[r2SCAN+rVV10] iPrOH adsorbed on fluorinated α-Al2O3(0001), with 15.3 bridging F per nm², molecular adsorption, coverage 0.73 nm⁻²: shortest nonbonded distance from adsorbate O to surface Al = 3.14 Å
[DD-r2SCAN] beta-gallia, Se substituting for O, ground-state configuration in each charge state (remark: not checked against measurements): relaxation volume (charge 0) = 15.1 Å³, slope of the formation energy with tensile biaxial strain in the (001) plane (charge 0) = -177 meV/%, slope of the formation energy with tensile strain under uniaxial stress along [100] (charge 0) = -20 meV/%
[PBEsol ΔSCF on r2SCAN geometries] α-quartz SiO2 (P3221), interstitial B, charge +1, atom: O with 1 B at 1.31 Å and 1 Si at 1.63 Å, part of the defect (remark: such values missed their lab check): core-level O 1s binding-energy shift (relative to the perfect crystal) = 1.48 eV
[ωB97M-V//ωB97X-D3(BJ)] gaseous VO, name: vanadium monoxide (remark: not checked against measurements): vertical ionization energy = 7.25 eV, vertical electron affinity = 1.12 eV, adiabatic electron affinity = 1.14 eV, anion vertical detachment energy = 1.16 eV
[transition-state theory on ωB97M-V//PBE0-D3(BJ)] gas-phase reaction SnH3(OMe) → SnH2 + MeOH (remark: not checked against measurements): log10 of the high-pressure rate constant in s⁻¹ (200 °C) = -8.8, log10 of the high-pressure rate constant in s⁻¹ (300 °C) = -4.9, log10 of the high-pressure rate constant in s⁻¹ (400 °C) = -2.1
[HSE06] diamond-cubic germanium, Sn-H pair (Sn_Ge–Hᵢ), spin state with total moment 1 μB for defect charge 0 and 0 μB for defect charge -1 (remark: one charge is never the lowest (negative U); from an extrapolated curve; such barriers missed their lab check, and real ones can be far lower): classical capture barrier from the configuration-coordinate curves (hole capture at charge -1) = 0.06 eV
[transition-state theory on rev-vdW-DF2//r2SCAN+rVV10] otherwise H-passivated 4H-SiC(000-1) surface with bilayer-high steps, reaction N2(g) → N2* (addition to dangling bonds; one N atom bonds to each site) at two neighbouring atoms of a step's edge (bare Si and bare Si), surface cell area 2.62 nm² (remark: r2SCAN+rVV10 missed its lab check on barriers; a spin crossing wasn't calculated; a structure isn't fully relaxed; its electronic state is in doubt): log10 of the rate of crossing the barrier in s⁻¹ (from the gas at 1 Torr, per free site, 1100 °C) = 3.6, log10 of the rate of crossing the barrier in s⁻¹ (from the gas at 1 Torr, per free site, 1350 °C) = 3.7, log10 of the rate of crossing the barrier in s⁻¹ (from the gas at 1 Torr, per free site, 1600 °C) = 3.8
[LC-ωPBE-D3(BJ)/SMD//B3LYP-D4] the aqueous cleavage of the Si-O bond of Si(OH)2-O in the ring Si(OH)2O(Si(OH)2O) (a cluster model of strained SiO2) by H3PO4, 3 further explicit waters, etchant at 1 mol/L, associative path (remark: this method missed its lab check): Gibbs energy of the reactant complex relative to the separated reactants (25 °C) = 15.3 kJ/mol, Gibbs energy of the first intermediate relative to the separated reactants (adduct, 25 °C) = -1.7 kJ/mol, Gibbs energy of the second transition state relative to the separated reactants (H transfer, 25 °C) = 2.1 kJ/mol, Gibbs energy of the second intermediate relative to the separated reactants (adduct, 25 °C) = 3.4 kJ/mol, Gibbs energy of the third transition state relative to the separated reactants (Si-O breaks and 3 H transfers, 25 °C) = 11.7 kJ/mol, Gibbs energy of the product complex relative to the separated reactants (25 °C) = -66.9 kJ/mol
[PBEsol] two layers of pseudomorphic Pd on Ru(0001) (remark: the added element's arrangement is assumed): work function = 5.39 eV
[HSE06] interstitial H near the SiO₂/Si₀.₅Ge₀.₅(001) interface, with the Si₀.₅Ge₀.₅ strained to Si, 5.6 Å from interface 1 in a-SiO₂, bonded to 1 O for q = +1 and to 1 Si for q = -1 (remark: one site in one model; this method missed its lab check): isotropic H-1 hyperfine coupling of the atom with the most spin (charge state 0) = 1467.0 MHz
[PBEsol] clean Si(111)-2×2 with adatoms, band of the bend of SiH bonded to four Si (2 modes per cell) at the reacting site after the step SiH3CH3(g) → SiH2CH3* + H* (at an adatom and the nearest rest atom (bare Si and bare Si)), 1.5 nm² cell (remark: not checked against measurements; the product may have lower forms): infrared intensity (per cell, field normal to the surface) = 0.0 km/mol
[PBEsol] ruthenium monosilicide (Pm-3m), O atoms dispersed at random in the lattice interstices, c = 2.8/100 per lattice site: root-mean-square displacement of the atoms from their lattice sites = 0.14 Å, largest principal strain against the perfect crystal at equal volume (in any cell, uncertain by up to 2 points) = 1.1 %, mean number of Si neighbors of an interstitial = 2, mean number of Ru neighbors of an interstitial = 2